Calculated properties

compound	symmetry	method	incompressibility [GPa]
CrNi₅	P4/mmm	SevenNet-l3i5 (machine-learned potential)	220